Simulation summary

Mo$_{4}$Si$_{10}$V in I4/mmm, No. 139, pressurized to 5 GPa by LDA => DOS within ~0.4 eV of E$_{F}$ 0.202 states/eV per atom
Br$_{6}$Cs$_{2}$PbZn in Pmm2, No. 25 by PET-OMat-S (machine-learned potential) => ΔE$_{f}$ -1.40 eV/atom